Task: estimate the PBEsol result for AuCuSn [R-3m].
Answer: mean atomic volume 19 Å3/atom